crystal; symmetry; case; functional; result
rhombohedral Sb2SSeTe; No. 160; Sb(S)[0], supercell size: 35 atoms; PBE+D3(BJ); "mean outward shift of the defect site's first shell of neighbours 0.025 Å; largest shift of a host atom 0.117 Å"
cubic potassium metatantalate; -; V(O)[0], supercell size: 35 atoms; DFT-r2SCAN; "mean outward shift of the defect site's first shell of neighbours 0.127 Å; largest shift of a host atom 0.127 Å"
rhombohedral GeSi5N8; No. 166; V(Si)[0] (6-fold site), supercell size: 28 atoms; DFT-PBE; "mean outward shift of the defect site's first shell of neighbours 0.149 Å; largest shift of a host atom 0.243 Å"
monoclinic Al3In2As3Sb2; No. 8; V(As)[0] (site 2 of 3), supercell size: 30 atoms; DFT-PBEsol; "mean outward shift of the defect site's first shell of neighbours -0.185 Å; largest shift of a host atom 1.046 Å"
trigonal NbWSe2S2; No. 156; V(Se)[0] (next to 3 W), supercell size: 24 atoms; PBE+D3(BJ); "mean outward shift of the defect site's first shell of neighbours -0.056 Å; largest shift of a host atom 0.069 Å"
cubic Sc4Co7Ge6; No. 229; V(Sc)[0], supercell size: 34 atoms; DFT (LDA); "mean outward shift of the defect site's first shell of neighbours -0.072 Å; largest shift of a host atom 0.130 Å"
orthorhombic In4PAs2Sb; No. 25; Sb(P)[0], supercell size: 32 atoms; DFT-PBEsol; "mean outward shift of the defect site's first shell of neighbours 0.196 Å; largest shift of a host atom 0.200 Å"
rhombohedral MgZnSn2O6; No. 146; V(Zn)[0], supercell size: 40 atoms; DFT-PBE; "mean outward shift of the defect site's first shell of neighbours 0.166 Å; largest shift of a host atom 0.182 Å"
monoclinic BST 50/50 (BaSrTi2O6); No. 8; V(Ti)[0] (site 1 of 2), supercell size: 30 atoms; DFT (LDA); "mean outward shift of the defect site's first shell of neighbours 0.111 Å; largest shift of a host atom 0.232 Å"
Sc3NSe3; P-62m; neutral N vacancy, 28-atom cell; PBE+D3(BJ); "mean outward shift of the defect site's first shell of neighbours 0.216 Å; largest shift of a host atom 0.216 Å"
cristobalite silicon(IV) oxide; No. 92; V(O)[0], supercell size: 24 atoms; DFT-PBEsol; mean outward shift of the defect site's first shell of neighbours -0.290 Å
trigonal TaSiC2; No. 156; C(Si)[0], supercell size: 36 atoms; DFT-PBE; "mean outward shift of the defect site's first shell of neighbours -0.254 Å; largest shift of a host atom 0.565 Å"